Calculated properties

amorphous phase of In-Ga-Zn-O with 1:3:2 cation stoichiometry, O atom (neighbours Ga at 1.85 Å (which has 4 O), Ga at 1.87 Å (4 O), Zn at 2.14 Å (3 O), Zn at 2.31 Å (4 O); 2.53 Å from the defect) at an O vacancy (charge 0; the missing O was bonded to 1 Ga and 3 Zn; nearest metals Zn at 1.4 Å, Ga at 1.6 Å, Zn at 2.0 Å, Zn at 2.0 Å and Ga at 3.1 Å) by r²SCAN with half a core hole (remark: such values missed their lab check; a learned potential made the glass) => shift of the onset of the O K-edge absorption (relative to the same atom without the defect) 0.15 eV, shift of the centroid of the O K-edge absorption (relative to the same atom without the defect) -0.19 eV
beta-Si3N4, P(Si) center, charge -2, spin 1/2, about C1 symmetry, nucleus: N with 2 Si at 1.64 Å, 2.45 Å from the atom with the most spin by PBEsol on HSE06 geometries (remark: this charge is never the stable one) => isotropic ¹⁴N hyperfine coupling a 32.8 MHz, axial ¹⁴N hyperfine coupling b (A∥ = a + 2b) 4.23 MHz, quadrupole coupling eQVzz/h of ¹⁴N -1.40 MHz, net spin on the atom (in its Voronoi cell) 0.102 electrons
the aqueous cleavage of the Si-N bond of Si(NH2)2F-NH2 (a cluster model of silicon nitride) by OH⁻, 3 further explicit waters, etchant at 1 mol/L, associative path by ωB97M-V/SMD//B3LYP-D4 (remark: this method missed its lab check) => Gibbs energy of the fourth intermediate relative to the separated reactants (adduct, 25 °C) -5.4 kJ/mol, Gibbs energy of the product complex relative to the separated reactants (25 °C) -40.5 kJ/mol
clean (111) facet of Cu, reaction [C4H9S]* + Si2Cl6 → Cl* + [C4H9S]Si(SiCl3)Cl2 at a full inhibitor layer of butanethiol (bound by BuSH → C4H9S* + ½ H2; 6.1 per nm²), 1.48 nm² cell by rev-vdW-DF2//r²SCAN+rVV10 (remark: not checked against measurements; a surface atom is drawn up, over an unknown barrier; an inhibitor lifts off the surface, over an unknown barrier; from a constrained structure, not a true saddle) => transition-state energy (relative to the separated reactants) 2.60 eV, activation barrier (from the adsorbed state) 2.94 eV
Ru [P63/mmc], under a constant hydrostatic pressure of 8 GPa, in tension along [0001], other stresses relaxed, stress and strain counted from the hydrostatic state by DFT-r2SCAN (remark: past the first instability in r2SCAN) => transverse strain (perpendicular to the load and to [2-1-10], at 10% tensile strain) -1.8 %, transverse strain (perpendicular to the load and to [2-1-10], at 12.5% tensile strain) -2.1 %, transverse strain (perpendicular to the load and to [2-1-10], at 15% tensile strain) -2.5 %, transverse strain (perpendicular to the load and to [2-1-10], at 17.5% tensile strain) -2.9 %, transverse strain (perpendicular to the load and to [2-1-10], at 20% tensile strain) -3.3 %, transverse strain (perpendicular to the load and to [2-1-10], at 22.5% tensile strain) -3.8 %
the reaction AlH(CH3)2* → Al(CH3)2* + H* on Al-terminated θ-CuAl2(001) by rev-vdW-DF2 (remark: this method missed its lab check) => activation barrier from the adsorbed reactant 0.45 eV, energy of the transition state relative to the gas-phase reactant -1.08 eV
a 3-atom Ir cluster on α-cristobalite SiO2(101) with 4.9 Si-H per nm², lowest form found, including any reaction with the surface by r²SCAN+rVV10 (remark: this method missed its lab check; may include a change of the surface itself; it reacts with the surface, and a lower structure may well be missing) => binding energy per atom against isolated adatoms (positive if bound) 1.50 eV
ferroelectric orthorhombic (Pca2_1) Hf0.5Zr0.5O2(001) sandwiched between short-circuited Si-terminated CoSi2(001) electrodes, 8 cation planes thick, ordered alloy, fluorite-type CoSi2 strained to fit the film, abrupt single-domain model, polarization counted from cubic fluorite, with 1 O removed for each outermost cation at its top interface, polarized toward the top interface by r²SCAN+rVV10 (remark: not checked against measurements; the electrode is strained by up to 5.1%; includes any change in the interface's reconstruction) => energy change from the stoichiometric interface (relative to O2 at 0 K, uncorrected) 4.78 eV per O removed